{"formula": "triclinic AgGaClBr3", "sg": "P1", "xc": "HSE06", "calculated band gap [eV]": 4.3}
{"formula": "Fe2Pt3Al", "sg": "Cmmm", "xc": "HISS", "calculated band gap [eV]": 0.0}
{"formula": "tetragonal Ca2InGaP2", "sg": "P4mm", "xc": "HSE06", "calculated band gap [eV]": 0.0}
{"formula": "Mg3Y3Ir2Au", "case": "(10-10) slab, roughly 13 angstroms thick, using the ordered phase's crystallographic axes, outermost yttrium atoms replaced by scandium", "xc": "HSE06", "calculated band gap [eV]": 0.0}
{"formula": "cubic TiMnPtAl(110) surface", "sg": "F-43m", "case": "8.5 Å slab", "xc": "HISS", "remark": "doubtful", "calculated band gap [eV]": 0.6}
{"formula": "AgNiO2", "case": "(100) film, about 10 Å thick (on the ordered crystal's own axes)", "xc": "PBEsol+DMFT", "calculated band gap [eV]": 0.0}
{"formula": "tetragonal PdAuAgIn", "sg": "I-4m2", "xc": "rVV10", "calculated band gap [eV]": 0.0}
{"formula": "monoclinic Ba4In4AsP3", "sg": "Pm", "xc": "r2SCAN", "calculated band gap [eV]": 0.0}
{"formula": "rhombohedral Rh4Bi3PS4", "sg": "R3", "xc": "HSE06", "calculated band gap [eV]": 1.0}
{"formula": "monoclinic In3GaSe4", "sg": "Cm", "xc": "rVV10", "calculated band gap [eV]": 0.0}
{"formula": "La2Y3", "sg": "R-3m", "case": "(11-20) surface, 3.6 Å film", "xc": "HSE12", "calculated band gap [eV]": 0.0}
{"formula": "tetragonal uranium oxysulfide (UOS)", "sg": "P4/nmm", "case": "(100) surface plane, 3.7 Å slab", "xc": "PBEsol", "remark": "doubtful", "calculated band gap [eV]": 0.0}
{"formula": "tetragonal Cs2CaI4", "sg": "I4/mmm", "xc": "r2SCAN", "calculated band gap [eV]": 4.2}
{"formula": "tetragonal Ti5WZn2", "sg": "I4/mmm", "xc": "HISS", "calculated band gap [eV]": 0.0}
{"formula": "monoclinic La2Rh2In3(100) surface", "sg": "C2/m", "case": "14.1 Å slab", "xc": "PBEsol", "calculated band gap [eV]": 0.0}
{"formula": "Mn2Ge", "case": "(10-10) slab, about 14 Å thick, with iron in place of the outermost manganese", "xc": "PBEsol", "calculated band gap [eV]": 0.0}
{"formula": "RuFeRhGa", "sg": "F-43m", "xc": "HSE06", "calculated band gap [eV]": 0.0}
{"formula": "AuCu3-type YTl3", "sg": "Pm-3m", "case": "(111) surface, 8.1 Å film", "experiment": "bulk YTl3 (L1_2, Pm-3m): band gap = 0 eV (a metal, no gap)", "xc": "sX-LDA", "calculated band gap [eV]": 0.0}
{"formula": "tetragonal La2Y2Ge2O", "sg": "I4/mmm", "xc": "HSE06", "calculated band gap [eV]": 0.0}
{"formula": "rhombohedral Mo3N2(10-11) surface", "sg": "R-3m", "case": "4.9 Å slab", "xc": "HSE06", "calculated band gap [eV]": 0.0}
{"formula": "BeCu", "sg": "Pm-3m", "case": "(110) surface, 20.7 Å film", "xc": "PBEsol", "calculated band gap [eV]": 0.0}
{"formula": "orthorhombic dicobalt nitride (Co2N)", "sg": "Pnnm", "case": "(100) surface plane, 6.3 Å slab", "xc": "WC", "calculated band gap [eV]": 0.0}
{"formula": "tetragonal AgCu4Al2(100) surface", "sg": "I4/mmm", "case": "6.0 Å slab", "xc": "r2SCAN+D3(BJ)-ATM", "calculated band gap [eV]": 0.0}
{"formula": "TiTa8", "sg": "I4/mmm", "case": "(100) surface, 9.8 Å film", "xc": "HSEsol", "calculated band gap [eV]": 0.0}